rhombohedral Ir3NiLa2 (R-3m, no. 166) by DFT-r2SCAN => shear modulus of elasticity 55 GPa, Young's modulus of elasticity 149 GPa
Mo2Te3Se (Pm) by r2SCAN+rVV10 => shear modulus of elasticity 27 GPa, Young's modulus of elasticity 67 GPa
Zr10Co5Ir4CuSn2Bi8 (P-4) by DFT-r2SCAN => shear modulus of elasticity 65 GPa, Young's modulus of elasticity 168 GPa
Sc4SiS2 (Cmcm) by DFT-r2SCAN => shear modulus of elasticity 52 GPa, Young's modulus of elasticity 132 GPa
rhombohedral Y4Ca2Te5Cl2 (R-3m, no. 166) by r2SCAN+rVV10 => shear modulus of elasticity 19 GPa, Young's modulus of elasticity 51 GPa
rhombohedral PtCdS3 (R-3, no. 148) by DFT-r2SCAN => shear modulus of elasticity 16 GPa, Young's modulus of elasticity 45 GPa
tetragonal AuPt2SrB (P4mm, no. 99) by DFT-r2SCAN => shear modulus of elasticity 54 GPa, Young's modulus of elasticity 143 GPa
hexagonal Nb3B4Se (P-6m2, no. 187) by DFT-r2SCAN => shear modulus of elasticity 144 GPa, Young's modulus of elasticity 359 GPa